[r2SCAN] Bi1 Ir1 Mg1 Na1 O6 [R3]: volume = 11.9 Å³ per atom
[r2SCAN] Mn3 Nb2 Si1 [P63/mmc]: volume = 13.7 Å³ per atom